| Compound | Case | Method | Remark | Photon energy at which the O K-edge absorption cross-section rises to 0.25 Mb (mean of 32 sites, 1 eV broadening, calibrated on the experimental ZnO peak) [eV] | Lowest O K-edge XAS onset energy among 32 sites (at a cross section of 0.25 Mb, broadened by 1 eV, aligned to the experimental ZnO peak) [eV] | O K-edge XANES onset energy (maximum across 32 sites, 0.25 Mb cross-section criterion, 1 eV broadening, energy scale aligned with the measured ZnO peak) [eV] | Standard deviation (1σ) of the O K-edge absorption onset over 32 sites [eV] | Average O K-edge XAS onset for the 5 atoms with 2 In and 1 Ga nearest neighbors (σ_abs = 0.25 Mb, 1 eV broadening, calibrated against the measured peak of ZnO) [eV] | Average O K-edge XAS onset for the 3 atoms with 1 In and 2 Ga nearest neighbors (σ_abs = 0.25 Mb, 1 eV broadening, calibrated against the measured peak of ZnO) [eV] |
|---|---|---|---|---|---|---|---|---|---|
| InGaZnO4 (amorphous, quench rate = 270 K/ps) | random O atom, pristine structure | r2SCAN with half a core hole | such values missed their lab check; a learned potential made the glass | 531.85 | 530.56 | 532.93 | 0.54 | 531.57 | 532.38 |